{"formula": "BIrNi", "sg": "Fdd2, No. 43", "xc": "DFT (r2SCAN)", "field gradient Vzz (Ni) [×10²¹ V/m²]": -2.24, "field gradient's asymmetry (Ni)": 0.67, "quadrupole coupling size (Ni) [MHz]": 8.77, "highest NQR line (Ni) [MHz]": 4.70, "field gradient Vzz (B) [×10²¹ V/m²]": -0.95, "field gradient's asymmetry (B)": 0.69}
{"formula": "Y4ScTe5", "sg": "I4/mmm", "xc": "r2SCAN+rVV10", "field gradient Vzz (Sc) [×10²¹ V/m²]": -0.74, "field gradient's asymmetry (Sc)": 0.00, "quadrupole coupling size (Sc) [MHz]": 3.95, "highest NQR line (Sc) [MHz]": 0.847}
{"formula": "Br₄Cs₂I₂Ti", "sg": "I4/mmm, No. 139", "xc": "r2SCAN+rVV10", "field gradient Vzz (Br) [×10²¹ V/m²]": 17.4, "field gradient's asymmetry (Br)": 0.06, "quadrupole coupling size (Br) [MHz]": 130, "highest NQR line (Br) [MHz]": 65.1}
{"formula": "BrCl₄NaPa", "sg": "C2/m, No. 12", "xc": "r2SCAN+rVV10", "field gradient Vzz (Na) [×10²¹ V/m²]": 0.54, "field gradient's asymmetry (Na)": 0.08, "quadrupole coupling size (Na) [MHz]": 1.37, "highest NQR line (Na) [MHz]": 0.684, "field gradient Vzz (Br) [×10²¹ V/m²]": -12.7, "field gradient's asymmetry (Br)": 0.41}
{"formula": "Al₂In₂Y₃", "sg": "C2/m, No. 12", "xc": "DFT (r2SCAN)", "field gradient Vzz (In) [×10²¹ V/m²]": 12.8, "field gradient's asymmetry (In)": 0.51, "quadrupole coupling size (In) [MHz]": 239, "highest NQR line (In) [MHz]": 39.0, "field gradient Vzz (Al) [×10²¹ V/m²]": 1.63, "field gradient's asymmetry (Al)": 0.09}
{"formula": "CuEuS₂ScSe", "sg": "Cmcm, No. 63", "xc": "DFT (r2SCAN)", "field gradient Vzz (Eu) [×10²¹ V/m²]": 5.08, "field gradient's asymmetry (Eu)": 0.86, "quadrupole coupling size (Eu) [MHz]": 111, "highest NQR line (Eu) [MHz]": 30.0, "field gradient Vzz (Cu) [×10²¹ V/m²]": 1.89, "field gradient's asymmetry (Cu)": 0.50}
{"formula": "O₈PuSc₂Tl", "sg": "Cmmm, No. 65", "xc": "DFT (r2SCAN)", "field gradient Vzz (Tl) [×10²¹ V/m²]": -41.8, "field gradient's asymmetry (Tl)": 0.54, "field gradient Vzz (Sc) [×10²¹ V/m²]": 2.82, "field gradient's asymmetry (Sc)": 0.79, "quadrupole coupling size (Sc) [MHz]": 15.0, "highest NQR line (Sc) [MHz]": 3.00}
{"formula": "Pb₂Rb₂Se₆U", "sg": "C2/m, No. 12", "xc": "r2SCAN+rVV10", "field gradient Vzz (U) [×10²¹ V/m²]": 6.21, "field gradient's asymmetry (U)": 0.56}
{"formula": "AsC₂Cr₄Ga", "sg": "P6̄m2, No. 187", "xc": "DFT (r2SCAN)", "field gradient Vzz (As) [×10²¹ V/m²]": -11.9, "field gradient's asymmetry (As)": 0.00, "quadrupole coupling size (As) [MHz]": 89.5, "highest NQR line (As) [MHz]": 44.7}
{"formula": "CrNiO₄", "sg": "Cmcm, No. 63", "xc": "r2SCAN+U", "field gradient Vzz (Ni) [×10²¹ V/m²]": -0.46, "field gradient's asymmetry (Ni)": 0.89, "quadrupole coupling size (Ni) [MHz]": 1.78, "highest NQR line (Ni) [MHz]": 1.00, "field gradient Vzz (Cr) [×10²¹ V/m²]": 1.98, "field gradient's asymmetry (Cr)": 0.56}
{"formula": "C₁₀H₁₆N₂O₃S₄", "sg": "C2/c, No. 15", "xc": "r2SCAN+rVV10", "field gradient Vzz (N) [×10²¹ V/m²]": -9.51, "field gradient's asymmetry (N)": 0.85, "quadrupole coupling size (N) [MHz]": 4.70, "highest NQR line (N) [MHz]": 4.53}
{"formula": "Bi₂IrO₈Y", "sg": "Cmmm, No. 65", "xc": "DFT (r2SCAN)", "field gradient Vzz (Y) [×10²¹ V/m²]": 12.8, "field gradient's asymmetry (Y)": 0.14, "field gradient Vzz (Bi) [×10²¹ V/m²]": 14.1, "field gradient's asymmetry (Bi)": 0.75, "quadrupole coupling size (Bi) [MHz]": 144, "highest NQR line (Bi) [MHz]": 22.8}